Formula; Symmetry; Case; Method; Remark; Result
Pt₃Hf₂Ca; No. 123; -; DFT-LDA; -; density of states N(E) averaged over approximately EF ± 0.2 eV 0.604 states/eV per atom
Fe2Pt; C2/m; -; MGGAC; -; "density of states N(E) averaged over approximately EF ± 0.2 eV 0.641 states/eV per atom; spin polarisation in the vicinity of the Fermi level -58.73 %; largest local magnetic moment (spin contribution) 3.109 μB"
TaNbW2; Pmmm; +1.5% biaxial strain in the (001) plane; r2SCAN meta-GGA; -; "density of states N(E) averaged over approximately EF ± 0.2 eV 0.717 states/eV per atom; Fermi velocity averaged over the Fermi surface 6.516 10⁵ m/s; elastic strain energy 6.139 meV per atom; average in-plane stress (σxx + σyy)/2 (tensile > 0) 4.021 GPa"
PdO₂F; No. 20; -; HSE06 hybrid DFT; -; density of states N(E) averaged over approximately EF ± 0.2 eV 0.416 states/eV per atom
NiK₂H₄; No. 139; -; DFT-LDA; -; density of states N(E) averaged over approximately EF ± 0.2 eV 0.182 states/eV per atom
Sn₂Rh; No. 140; -; optB86b-vdW; -; density of states N(E) averaged over approximately EF ± 0.2 eV 0.404 states/eV per atom
Sb₃S₄; No. 166; -; r2SCAN+D4; -; density of states N(E) averaged over approximately EF ± 0.2 eV 0.365 states/eV per atom
B₄N₂PSb; No. 160; -; r2SCAN+rVV10; -; density of states N(E) averaged over approximately EF ± 0.2 eV 0.136 states/eV per atom
FeTi2Te4; C2/m; -; r2SCAN meta-GGA; -; "density of states N(E) averaged over approximately EF ± 0.2 eV 0.801 states/eV per atom; Hill shear modulus 47.81 GPa; E_VRH 117.2 GPa; Poisson's ratio (Hill) 0.226; longitudinal sound velocity vl (polycrystalline) 4.376 km/s; transverse sound velocity vt of the polycrystalline aggregate 2.605 km/s"
Mo3NP; Cmcm; on the lattice of Cr3NP; BLYP; -; density of states N(E) averaged over approximately EF ± 0.2 eV 0.534 states/eV per atom
Ni₂RhIr₇; No. 156; +3% uniaxial strain along [0001]; mBEEF; doubtful: the average over energy may be far from the value at the Fermi level itself, and can even change the other way; density of states N(E) averaged over approximately EF ± 0.2 eV 1.375 states/eV per atom
trigonal BaSi₂; -; -0.8% uniaxial strain along [11-20]; DFT (PBEsol); -; "density of states N(E) averaged over approximately EF ± 0.2 eV 0.360 states/eV per atom; Fermi velocity averaged over the Fermi surface 6.006 10⁵ m/s; elastic strain energy 0.464 meV per atom; uniaxial stress σ (positive in tension) -0.737 GPa"
WRh2Al3; P4/mmm; -; DFT-LDA; -; density of states N(E) averaged over approximately EF ± 0.2 eV 0.650 states/eV per atom
NiTaSi₃; No. 65; on the lattice of HfNiSi3; r2SCAN+rVV10; -; density of states N(E) averaged over approximately EF ± 0.2 eV 0.458 states/eV per atom
NbZnGa; P63/mmc; -; r2SCAN+D3(BJ); -; density of states N(E) averaged over approximately EF ± 0.2 eV 0.726 states/eV per atom
GaZr₆P₂; No. 189; +1.5% biaxial strain in the (0001) plane; LDA+SOC; -; "density of states N(E) averaged over approximately EF ± 0.2 eV 0.386 states/eV per atom; elastic strain energy 6.644 meV per atom; average in-plane stress (σxx + σyy)/2 (tensile > 0) 3.822 GPa"
AlPtRuTi; No. 119; -; r2SCAN meta-GGA; -; "density of states N(E) averaged over approximately EF ± 0.2 eV 0.252 states/eV per atom; Fermi velocity averaged over the Fermi surface 6.573 10⁵ m/s"
Co₈W; No. 139; -; HSE06 hybrid DFT; -; "density of states N(E) averaged over approximately EF ± 0.2 eV 0.376 states/eV per atom; spin polarisation in the vicinity of the Fermi level 8.75 %; largest local magnetic moment (spin contribution) 2.152 μB"
GaAgSr₂; No. 160; -; MS-B86bl; -; "density of states N(E) averaged over approximately EF ± 0.2 eV 0.751 states/eV per atom; Fermi velocity averaged over the Fermi surface 3.822 10⁵ m/s"
Ir₃MoTa₄; No. 139; on the lattice of Zr4MoIr3; r2SCAN meta-GGA; doubtful: a control may not isolate what it is meant to, or may not be quite as described; density of states N(E) averaged over approximately EF ± 0.2 eV 1.097 states/eV per atom
Ni₃Sn; No. 139; -; r2SCAN+rVV10; -; density of states N(E) averaged over approximately EF ± 0.2 eV 0.907 states/eV per atom
TiY₄Sb₅; No. 87; -; mBEEF; -; density of states N(E) averaged over approximately EF ± 0.2 eV 0.465 states/eV per atom
MoCrNb₄B₄; No. 83; on the lattice of Nb4CrFeB4; HSE06 hybrid DFT; -; density of states N(E) averaged over approximately EF ± 0.2 eV 0.256 states/eV per atom
RuCoP₂; No. 11; +0.5% uniaxial strain along [010]; vdW-DF2; -; density of states N(E) averaged over approximately EF ± 0.2 eV 0.340 states/eV per atom